First-principles data

Si(110) bearing one H per top Si atom, following adsorption of 1.6 HCl per nm² (1.25 nm² cell) was studied in rev-vdW-DF2//r2SCAN+rVV10 (remark: a rebuilt layer, which a real surface needn't reach; r2SCAN+rVV10 missed its lab check on level shifts), where its ΔE_vac vs. the unmodified surface (referenced to the potential deep in the slab) equals 0.33 eV.
Within ωB97M-V/SMD//B3LYP-D4, Si-H bond cleavage in Si(GeH3)F2-H (SiGe cluster model) by aqueous OH⁻ (3 further explicit waters, etchant at 1 mol/L, associative path) (remark: this method missed its lab check; no saddle was found, so a constrained structure stands in for it) is found to have a TS1 electronic energy relative to infinitely separated reactants (Si-O bond forming, H transferring) of -24.5 kJ/mol.
Within r²SCAN, In at the coincidence interface of Cu(111) with Ta-terminated WC-type TaN(0001) (one solute atom per 0.66 nm², matched at 4:3 surface cells, rotated by 30°, TaN strained by -0.6% and -0.6%) (remark: not checked against measurements; an idealized interface, with no sites tried inside the TaN; the host has moments that may be an artifact; the conductor would break within itself first) is found to have an E_seg,FS (solute, bulk Cu substitutional site to Cu fracture surface, negative if bound) of -1.24 eV.
the gas-phase dissociative electron attachment e⁻ + MnMe(CO)2 → Mn(CO)2 + CH3⁻ was studied in B2GP-PLYP-D3(BJ)//ωB97X-D3(BJ) (remark: not checked against measurements; spin-contaminated), where its thermochemical threshold Eth(0 K) equals 1.82 eV.
Within r2SCAN+rVV10, the reaction Si-O + HF → Si-F + H-O of one molecule with one Si-O bond in CH2-bridged OSG (SiCOH) with CH2 at 25% of the bridging sites (modeled as Si32C16O48H32) (at one 1.63 Å bond picked as typical, with the attacked Si bonded to 4 O, and the leaving O to 2 Si at an angle of 144° to the bond, at the transition state) (remark: the glass is a bond-switching model; the highest of 2 saddles) is found to have a r(Si_attacked–O_leaving) of 2.05 angstrom, a r(Si_attacked–F_molecule) of 1.69 angstrom, a F(molecule)–H(transferred) distance of 1.77 angstrom and a distance between the leaving O and the transferred H of 0.97 angstrom.
A free-standing (001) slab, 1.18 nm thick, of NbAs (I41md, No. 109) (8 atomic layers, unlike faces with the top one Nb-terminated, with 8.3 O atoms/nm² adsorbed in an ordered layer on the top face) was studied in PBEsol on rescaled r2SCAN geometries, where its electronic density of states D(EF) per atom of the conducting material equals 0.323 states/(eV atom).
The reaction Si-O + HF → Si-F + H-O of one molecule with one Si-O bond in organosilicate glass (SiCOH) with one methyl group to three Si (modelled as Si30C10O55H30) (at one 1.61 Å bond picked as typical, with the attacked Si bonded to 4 O, and the leaving O to 2 Si at an angle of 132° to the bond) was studied in r2SCAN+rVV10 (remark: not checked against measurements; the glass is a bond-switching model), where its energy of the molecular precursor state relative to the gas-phase molecule plus the empty glass equals -0.45 eV.
Within HSE06, a vacancy on the Si sublattice in beta-Si3N4 (P63/m, No. 176) (charge 0, spin 1, about Cs symmetry) is found to have a total spin population on the N atoms of 1.97 electrons and a total spin population on the Si atoms of 0.03 electrons.